{"formula": "Ag2Al2STe3", "sg": "C2", "case": "Br substituting for S, 1 in 4", "xc": "r²SCAN", "substitution energy [eV]": 1.95}
{"formula": "anticotunnite dimagnesium silicide", "case": "Ba_Mg (12-fold site), 1 out of 16", "xc": "rev-vdW-DF2", "remark": "doubtful: it includes the strain energy of another functional's geometry", "substitution energy [eV]": 0.39}